Simulation summary

When CuO$_3$Ru [R-3] (constrained to the FeCuO$_3$ lattice) is calculated with optPBE-vdW, the DOS within ~0.2 eV of E$_F$ is 0.689 states/eV per atom. When Ga$_3$GeSc$_4$ [Pmm2] is calculated with r²SCAN, the DOS within ~0.2 eV of E$_F$ is 0.733 states/eV per atom. When Ta7Ni [I4/mmm] (on the lattice of V7Ni) is calculated with HSE, the DOS within ~0.2 eV of E$_F$ is 0.441 states/eV per atom. When C$_3$La$_2$Mo$_2$ [C2/m] ((100) plane strained biaxially by +3%) is calculated with GGA-PBEsol (remark: doubtful: the average over energy may be far from the value at the Fermi level itself, and can even change the other way), the DOS within ~0.2 eV of E$_F$ is 0.412 states/eV per atom. We ran WC on CrNiRh$_4$Zn$_2$ [P4/mmm] and found that its DOS within ~0.2 eV of E$_F$ is 1.185 states/eV per atom. We ran LDA on tetragonal YC2 [I4/mmm] (+2% uniaxial strain along [110], other dimensions held) and found that its DOS within ~0.2 eV of E$_F$ is 0.240 states/eV per atom, its avg. Fermi velocity v$_F$ is 9.810 10⁵ m/s, its strain energy per atom is 3.812 meV per atom and its uniaxial stress (tension positive) is 4.621 GPa. In the lab, unstrained MnCo2Si (L21, Fm-3m) shows an ordered moment of 3.6 μB (for Mn). When Heusler MnCo2Si [Fm-3m] (-2.4% biaxial strain in the (001) plane) is calculated with GGA-PBEsol, the DOS within ~0.2 eV of E$_F$ is 0.332 states/eV per atom, the avg. Fermi velocity v$_F$ is 4.755 10⁵ m/s, the degree of spin polarisation around E$_F$ is 75.46 %, the highest spin magnetic moment among all atomic sites is 2.811 μ_B, the strain energy per atom is 12.86 meV per atom and the average of the two in-plane principal stresses (tension taken as positive) is -7.817 GPa. When HfSSe$_5$V$_2$ [P3m1] (constrained to the HfZr$_2$SSe$_5$ lattice) is calculated with rev-vdW-DF2, the DOS within ~0.2 eV of E$_F$ is 0.732 states/eV per atom, the degree of spin polarisation around E$_F$ is 82.44 % and the highest spin magnetic moment among all atomic sites is 1.386 μ_B. We ran HSE on L10 RhV (strained +2.25% in shear between [110] and [001]) and found that its DOS within ~0.2 eV of E$_F$ is 0.773 states/eV per atom, its avg. Fermi velocity v$_F$ is 5.983 10⁵ m/s, its strain energy per atom is 2.858 meV per atom and its shear stress τ is 2.876 GPa. We ran r²SCAN+SOC on MoSSc$_2$ [R-3m] and found that its DOS within ~0.2 eV of E$_F$ is 0.704 states/eV per atom, its highest spin magnetic moment among all atomic sites is 0.724 μ_B and its magnitude of the largest atomic orbital magnetic moment is 0.016 μ_B. When AlAsS$_2$ [P2/c] (at 1.5 GPa) is calculated with vdW-DF3-opt2, the DOS within ~0.2 eV of E$_F$ is 0.165 states/eV per atom. When NbSbZr$_2$ [P4/mmm] is calculated with GGA-PBEsol, the DOS within ~0.2 eV of E$_F$ is 0.600 states/eV per atom and the avg. Fermi velocity v$_F$ is 4.100 10⁵ m/s.